DFT results

compound & symmetry & experiment & method & bulk modulus B_0 [GPa] \\
\hline
2H-WS2 & P63/mmc & bulk modulus 61 GPa & r2SCAN+rVV10 & 61 \\
Ti2Sn3O10 (titanium tin oxide) & Pca21, #29 & - & r2SCAN & 200 \\
BaAu6In4 & P-6 & - & r2SCAN & 76 \\
LaO(O2) & Cmcm, #63 & - & r2SCAN+rVV10 & 105 \\